{"compound": "SrI₂·6H₂O", "space_group": "P321", "method": "r2SCAN + spin-orbit coupling", "valence-band spin-splitting energy [meV]": 5, "conduction-band spin splitting [meV]": 0.00}
{"compound": "Ba₃CeTh₂N₆", "space_group": "C2/m", "method": "r2SCAN + spin-orbit coupling", "valence-band spin-splitting energy [meV]": 0.00, "valence-band spin-splitting constant [eV Å]": 0.00, "conduction-band spin splitting [meV]": 0.00, "coefficient α of the linear-in-k spin splitting in the conduction band [eV Å]": 0.00}
{"compound": "layered perovskite potassium tetrafluorozincate", "method": "r2SCAN + spin-orbit coupling", "valence-band spin-splitting energy [meV]": 0.00, "valence-band spin-splitting constant [eV Å]": 0.00, "conduction-band spin splitting [meV]": 0.00, "coefficient α of the linear-in-k spin splitting in the conduction band [eV Å]": 0.00}
{"compound": "(NH₄)₂Mg₃(HPO₄)₄·8H₂O", "space_group": "P1̄", "method": "r2SCAN + spin-orbit coupling", "valence-band spin-splitting energy [meV]": 0.00, "valence-band spin-splitting constant [eV Å]": 0.00, "conduction-band spin splitting [meV]": 0.00, "coefficient α of the linear-in-k spin splitting in the conduction band [eV Å]": 0.00}
{"compound": "LiBeAsO₄", "space_group": "I4̄", "method": "r2SCAN + spin-orbit coupling", "valence-band spin-splitting energy [meV]": 0.00, "conduction-band spin splitting [meV]": 0.00}
{"compound": "C₁₂H₈Cl₆O₂", "space_group": "P1̄", "method": "r2SCAN + spin-orbit coupling", "valence-band spin-splitting energy [meV]": 0.00, "valence-band spin-splitting constant [eV Å]": 0.00, "conduction-band spin splitting [meV]": 0.00, "coefficient α of the linear-in-k spin splitting in the conduction band [eV Å]": 0.00}
{"compound": "Li₂SrGeTe₄", "space_group": "I4̄2m", "method": "r2SCAN + spin-orbit coupling", "valence-band spin-splitting energy [meV]": 0.00, "conduction-band spin splitting [meV]": 0.00}
{"compound": "CaGaSnH", "space_group": "P3m1", "method": "r2SCAN + spin-orbit coupling", "valence-band spin-splitting energy [meV]": 0.00, "conduction-band spin splitting [meV]": 15}
{"compound": "ZnS₂O₆·6H₂O", "space_group": "P1̄", "method": "r2SCAN + spin-orbit coupling", "valence-band spin-splitting energy [meV]": 0.00, "valence-band spin-splitting constant [eV Å]": 0.00, "conduction-band spin splitting [meV]": 0.00, "coefficient α of the linear-in-k spin splitting in the conduction band [eV Å]": 0.00}
{"compound": "ordered SnSe₁.₅S₀.₅", "space_group": "Pmn2₁", "method": "r2SCAN + spin-orbit coupling", "valence-band spin-splitting energy [meV]": 8, "conduction-band spin splitting [meV]": 0.00, "coefficient α of the linear-in-k spin splitting in the conduction band [eV Å]": 0.08}
{"compound": "C₂₀H₂₂CdN₈O₆", "space_group": "P1̄", "method": "r2SCAN + spin-orbit coupling", "valence-band spin-splitting energy [meV]": 0.00, "valence-band spin-splitting constant [eV Å]": 0.00, "conduction-band spin splitting [meV]": 0.00, "coefficient α of the linear-in-k spin splitting in the conduction band [eV Å]": 0.00}
{"compound": "C12H10Cl2HgN2", "space_group": "P-1", "method": "r2SCAN + spin-orbit coupling", "valence-band spin-splitting energy [meV]": 0.00, "valence-band spin-splitting constant [eV Å]": 0.00, "conduction-band spin splitting [meV]": 0.00, "coefficient α of the linear-in-k spin splitting in the conduction band [eV Å]": 0.00}
{"compound": "TlIn2AlF6", "space_group": "P-1", "method": "r2SCAN + spin-orbit coupling", "valence-band spin-splitting energy [meV]": 0.00, "valence-band spin-splitting constant [eV Å]": 0.00, "conduction-band spin splitting [meV]": 0.00, "coefficient α of the linear-in-k spin splitting in the conduction band [eV Å]": 0.00}
{"compound": "Ba₃Sc₂O₅I₂", "space_group": "I4/mmm", "method": "r2SCAN + spin-orbit coupling", "valence-band spin-splitting energy [meV]": 0.00, "valence-band spin-splitting constant [eV Å]": 0.00, "conduction-band spin splitting [meV]": 0.00, "coefficient α of the linear-in-k spin splitting in the conduction band [eV Å]": 0.00}
{"compound": "Ba₂CaC₆O₆N₆", "space_group": "R3̄", "method": "r2SCAN + spin-orbit coupling", "valence-band spin-splitting energy [meV]": 0.00, "valence-band spin-splitting constant [eV Å]": 0.00, "conduction-band spin splitting [meV]": 0.00, "coefficient α of the linear-in-k spin splitting in the conduction band [eV Å]": 0.00}
{"compound": "CuInHfSe₂S", "space_group": "Cmcm", "method": "r2SCAN + spin-orbit coupling", "valence-band spin-splitting energy [meV]": 0.00, "valence-band spin-splitting constant [eV Å]": 0.00, "conduction-band spin splitting [meV]": 0.00, "coefficient α of the linear-in-k spin splitting in the conduction band [eV Å]": 0.00}
{"compound": "Tl₂HfBr₂Cl₄", "space_group": "C2/m", "method": "r2SCAN + spin-orbit coupling", "valence-band spin-splitting energy [meV]": 0.00, "valence-band spin-splitting constant [eV Å]": 0.00, "ΔSO (conduction band) [eV]": 0.16, "conduction-band spin splitting [meV]": 0.00, "coefficient α of the linear-in-k spin splitting in the conduction band [eV Å]": 0.00}
{"compound": "Na₂Y₃(TeO₃)₄Cl₃", "space_group": "C2/c", "method": "r2SCAN + spin-orbit coupling", "valence-band spin-splitting energy [meV]": 0.00, "valence-band spin-splitting constant [eV Å]": 0.00, "conduction-band spin splitting [meV]": 0.00, "coefficient α of the linear-in-k spin splitting in the conduction band [eV Å]": 0.00}
{"compound": "RbLiPtCl₆", "space_group": "P312", "method": "r2SCAN + spin-orbit coupling", "valence-band spin-splitting energy [meV]": 150, "conduction-band spin splitting [meV]": 19}
{"compound": "C₃₂H₃₄B₂N₄O₄", "space_group": "P1̄", "method": "r2SCAN + spin-orbit coupling", "valence-band spin-splitting energy [meV]": 0.00, "valence-band spin-splitting constant [eV Å]": 0.00, "conduction-band spin splitting [meV]": 0.00, "coefficient α of the linear-in-k spin splitting in the conduction band [eV Å]": 0.00}
{"compound": "C₉H₁₅N₅O₃", "space_group": "P1̄", "method": "r2SCAN + spin-orbit coupling", "valence-band spin-splitting energy [meV]": 0.00, "valence-band spin-splitting constant [eV Å]": 0.00, "conduction-band spin splitting [meV]": 0.00, "coefficient α of the linear-in-k spin splitting in the conduction band [eV Å]": 0.00}
{"compound": "KLa₅C₂Cl₁₀", "space_group": "P2₁/c", "method": "r2SCAN + spin-orbit coupling", "valence-band spin-splitting energy [meV]": 0.00, "valence-band spin-splitting constant [eV Å]": 0.00, "conduction-band spin splitting [meV]": 0.00, "coefficient α of the linear-in-k spin splitting in the conduction band [eV Å]": 0.00}
{"compound": "K₂CuP", "space_group": "Cmcm", "method": "r2SCAN + spin-orbit coupling", "valence-band spin-splitting energy [meV]": 0.00, "valence-band spin-splitting constant [eV Å]": 0.00, "conduction-band spin splitting [meV]": 0.00, "coefficient α of the linear-in-k spin splitting in the conduction band [eV Å]": 0.00}
{"compound": "VO₂F (vanadium dioxyfluoride)", "space_group": "Cc", "method": "r2SCAN + spin-orbit coupling", "valence-band spin-splitting energy [meV]": 4, "conduction-band spin splitting [meV]": 0.00}